Formula & Space group & Case & Method & Result \\
\hline
SnAuPd4 & C2/m, #12 & - & DFT (r2SCAN) & interband ε2 (0.5 eV) 44; interband ε2 (0.75 eV) 42; interband ε2 (1 eV) 33; interband ε2 (1.25 eV) 27; interband ε2 (1.5 eV) 22; interband ε2 (2 eV) 16 \\
Ca3Sr2Sb3 & P6_3/mcm, #193 & - & r2SCAN+rVV10 & quadrupole coupling size (Ca) 3.06 MHz; highest NQR line (Ca) 0.628 MHz; field gradient Vzz (Sb) 5.42 ×10²¹ V/m²; field gradient's asymmetry (Sb) 0.67; quadrupole coupling size (Sb) 71.1 MHz; highest NQR line (Sb) 19.9 MHz \\
Rb3K2NpS6 & C2/m & - & r2SCAN+rVV10 & nearest neighbours (Np–S) 2.51 Å; nearest neighbours (K–S) 3.15 Å; nearest neighbours (Rb–S) 3.21 Å \\
C16H16BLiO20 & I-4, #82 & - & r2SCAN+rVV10 & electrons per atom (filled shells, H 1s) 0.7; band centre from the valence band top (filled shells, H 1s) -4.61 eV; electrons per atom (filled shells, B 2p) 1.1; band centre from the valence band top (filled shells, B 2p) -7.36 eV; electrons per atom (filled shells, C 2p) 2.3; band centre from the valence band top (filled shells, C 2p) -5.39 eV \\
MnZnO3 & Pnma, #62 & - & r2SCAN+U & hole mass (along b) 1.1 m_e; hole mass (along c) 3.4 m_e; hole mass (along a) 50 m_e \\
Cu4Pd4Ba3 & I-43m, #217 & - & DFT (r2SCAN) & mean Bader basin volume (Ba) 26.8 Å³; mean Bader basin volume (Pd) 21.6 Å³; mean Bader basin volume (Cu) 19.3 Å³ \\
MnP-type iridium monosilicide & - & - & DFT (r2SCAN) & wavelength (dip in reflectance) 690 nm; reflectance (dip in reflectance) 35 % \\
Rh3Ca2Sb & R-3m, #166 & - & DFT (r2SCAN) & electrons per atom (filled shells, Rh 4d) 8.7; band centre from the Fermi level (filled shells, Rh 4d) -2.08 eV; electrons per atom (filled shells, Sb 5s) 1.5; band centre from the Fermi level (filled shells, Sb 5s) -10.57 eV; electrons per atom (filled shells, Sb 5p) 3.7; band centre from the Fermi level (filled shells, Sb 5p) -4.10 eV \\
BaBi6O20As4 & P-1, #2 & - & DFT (r2SCAN) & nearest neighbours (As–O) 1.68 Å; nearest neighbours (Bi–O) 2.14 Å; nearest neighbours (Ba–O) 2.64 Å \\
NbTa12O33 & C2, #5 & - & DFT (r2SCAN) & net magnetic moment 0.02 μB/atom \\
C12H2F8N2 & P2_1/c, #14 & - & r2SCAN+rVV10 & electrons per atom (filled shells, F 2p) 5.2; band centre from the valence band top (filled shells, F 2p) -6.28 eV \\
YLaGeCl2 & P3m1, #156 & - & r2SCAN+rVV10 & calculated least direct gap 0.72 eV \\
SnCrSe3 & R-3, #148 & - & DFT (r2SCAN) & bulk over shear modulus 2.39; longitudinal sound speed 4.17 km/s; transverse sound speed 2.16 km/s; mean sound speed 2.42 km/s; Debye temperature 251 K; minimum lattice thermal conductivity 0.57 W/(m K) \\
Sn3NiHf5 & P6_3/mcm, #193 & - & DFT (r2SCAN) & interband ε2 (3 eV) 14; interband ε2 (5 eV) 11 \\
MgIBr & C2/m, #12 & - & r2SCAN+rVV10 & elastic constant (C11) 20.8 GPa; elastic constant (C12) 9.6 GPa; elastic constant (C13) 12.1 GPa; elastic constant (C22) 56.7 GPa; elastic constant (C23) 13.4 GPa; elastic constant (C33) 43.9 GPa \\
AcHSe & P63/mmc & - & DFT (r2SCAN) & calculated least direct gap with spin-orbit coupling 2.94 eV \\
NaFe3(CO3)4 & R32 & - & r2SCAN+U & field gradient Vzz (Na) -0.66 ×10²¹ V/m²; field gradient's asymmetry (Na) 0.00; quadrupole coupling size (Na) 1.65 MHz; highest NQR line (Na) 0.826 MHz; field gradient Vzz (Fe) 13.0 ×10²¹ V/m²; field gradient's asymmetry (Fe) 0.24 \\
CrAgRbO4 & P31c, #159 & - & DFT (r2SCAN) & hole mass (in the ab plane) 3.3 m_e \\
C14H12Fe2N2O6 & P2_1/c, #14 & 57Fe Mössbauer spectroscopy & r2SCAN+rVV10 & isomer shift against α-iron (Fe) -0.20 mm/s; quadrupole splitting (Fe) 1.91 mm/s; field gradient Vzz (Fe) 11.2 ×10²¹ V/m²; field gradient's asymmetry (Fe) 0.38 \\
MnNi12Cu3 & P4/mmm & - & DFT (r2SCAN) & electrons per atom (filled shells, Mn 3d) 5.7; band centre from the Fermi level (filled shells, Mn 3d) -2.62 eV; electrons per atom (filled shells, Ni 3d) 8.8; band centre from the Fermi level (filled shells, Ni 3d) -2.01 eV; electrons per atom (filled shells, Cu 3d) 9.7; band centre from the Fermi level (filled shells, Cu 3d) -3.09 eV \\
Sc4C2BiS & P-6m2, #187 & - & DFT (r2SCAN) & plasma frequency 3.39 eV; rms Fermi velocity 5.97 ×10⁵ m/s; resistivity times mean free path 33.2 ×10⁻¹⁶ Ω m²; lowest plasma frequency 0.92 eV; highest plasma frequency 4.10 eV; resistivity times mean free path along best axis 23.9 ×10⁻¹⁶ Ω m² \\
CdBa2O2Br2 & C2/m, #12 & - & r2SCAN+rVV10 & electrons per atom (filled shells, Br 4p) 5.8; band centre from the valence band top (filled shells, Br 4p) -1.81 eV \\
Ru4CaB4 & P4_2/n, #86 & - & DFT (r2SCAN) & volume 12.3 Å³/atom \\
C9H14CdKN3O10 & P-1, #2 & - & r2SCAN+rVV10 & bulk modulus 28 GPa \\